formula & symmetry & theory & result \\
\hline
orthorhombic Mn$_2$O$_4$Sr & Pbcm, orthorhombic & r2SCAN+U & net magnetic moment 0.00 μB/atom \\
MgAl2Se4 & R-3m & GW (G₀W₀@r2SCAN) & calculated band gap 2.87 eV \\
tetragonal Ba$_3$S$_5$Sn & I4/mcm, tetragonal & r2SCAN + spin-orbit coupling & r2SCAN gap with the coupling 2.10 eV \\
monoclinic IrMg$_6$Pt$_5$ & P2/m, monoclinic & r²SCAN & formation energy -0.81 eV/atom \\